At the MACE-MPA-0+D3(BJ) (machine-learned potential) level, the neutral V_{In} defect (site 3 of 3) in ordered In0.6Ga0.4N (Cm) (vs. pure elements, 30 atoms/cell) shows a formation energy of 5.6 eV.

At the DFT (r2SCAN) level, the neutral V_{Ba} defect (next to 3 O and 3 S) in Ba3OS2 (P-3m1) (vs. pure elements, 24 atoms/cell) shows a formation energy of 7.1 eV.

At the SevenNet-l3i5 (machine-learned potential) level, the neutral V_{Nb} defect in ordered Ta0.6Nb0.4 (I4/mmm) (niobium-rich, 25 atoms/cell) shows a formation energy of 2.7 eV.

At the rVV10 level, the neutral V_{Ta} defect (next to 4 S and 2 Se) in Ta3MoS6Se2 (Imm2) (vs. pure elements, 24 atoms/cell) shows a formation energy of 5.4 eV.

At the DFT (LDA) level, a neutral Ge-on-Pt antisite (next to 3 Ge, 5 Pt and 2 Si) in Pt6Ge3Si (C2/m) (30-atom cell, from the pure elements) (remark: doubtful: it includes the strain energy of another functional's geometry) shows a formation energy of 1.4 eV.

According to DFT (r2SCAN), the neutral V_{In} defect (next to 2 As and 2 P) in ordered In0.625Ga0.375P0.375As0.625 (Pmm2) (vs. pure elements, 32 atoms/cell) has a formation energy of 4.0 eV.

According to DFT (r2SCAN), the neutral Rb_{i} defect in Rb2TcF6 (P-3m1) (vs. pure elements, 27 atoms/cell) has a formation energy of -0.1 eV.

According to PET-OMat-S (machine-learned potential), the neutral V_{Ni} defect (site 1 of 2) in Ni3Ag3Sn2 (Pmm2) (vs. pure elements, 32 atoms/cell) has a formation energy of 0.3 eV.

At the DFT (r2SCAN) level, the neutral V_{Hf} defect (site 1 of 4) in Hf4Zr2C3N3 (Pmm2) (vs. pure elements, 24 atoms/cell) shows a formation energy of 6.2 eV.

According to DFT-PBEsol, the neutral V_{Mg} defect (4-fold site) in Mg6YAg4 (P-6m2) (vs. pure elements, 33 atoms/cell) has a formation energy of 1.1 eV.

At the SevenNet-l3i5 (machine-learned potential) level, a neutral Cd-on-Te antisite (site 4 of 4) in CdZn4SeTe4 (Cm) (30-atom cell, from the pure elements) shows a formation energy of 2.2 eV.

At the PET-OMat-S (machine-learned potential) level, the neutral C_{i} defect in Y4SiPTe2 (P2/m) (vs. pure elements, 32 atoms/cell) shows a formation energy of 1.7 eV.

According to r2SCAN+SOC, a neutral S-on-W antisite in Ta2WMoS8 (P3m1) (48-atom cell, from the pure elements) (remark: doubtful: it includes the strain energy of another functional's geometry) has a formation energy of 6.4 eV.

At the r2SCAN+D3(BJ) level, a neutral Hf vacancy (next to 4 S and 2 Se) in Hf3TaS2Se6 (P2/m) (36-atom cell, from the pure elements) (remark: doubtful: the cell, or its vacuum, may be too small for this result) shows a formation energy of 6.2 eV.

At the DFT-PBEsol level, the neutral Be_{Mg} defect in MgBeZn2O4 (I-42m) (vs. pure elements, 40 atoms/cell) shows a formation energy of 0.5 eV.

According to HSE06+D3(BJ), a neutral Ta-on-Sn antisite (site 2 of 2) in Ta2Sn3Se10 (P-3m1) (45-atom cell, from the pure elements) (remark: doubtful: it includes the strain energy of another functional's geometry) has a formation energy of -0.9 eV.